Calculated properties

We ran r2SCAN+rVV10 with HSE06 band edges on a film of Li2S(110) (Fm-3m) on Ga2O3(100) (C2/m) and found that its valence band step from Ga2O3 to Li2S is 1.40 eV and its conduction band step from Ga2O3 to Li2S is 1.56 eV.

When the Ti(0001) (P63/mmc)/W(111) (Im-3m) interface is calculated with r2SCAN+rVV10, the ideal work of separation (W_sep) is 5.57 J/m^2, the closest atomic contact across the interface is 2.51 Å and the contact potential difference Φ(Ti) − Φ(W) is 0.437 eV.